First-principles data

SnSi3 (P3m1) / PET-OMat-S (machine-learned potential) / bulk modulus B 68 GPa
SnGeS2Se2 (Pm) / r2SCAN+D3(BJ) / bulk modulus B 36 GPa
IrSn2 (Fm-3m) / r2SCAN / bulk modulus B 131 GPa
InGa2Al3As6 (P31m) / r2SCAN+D3(BJ) / bulk modulus B 74 GPa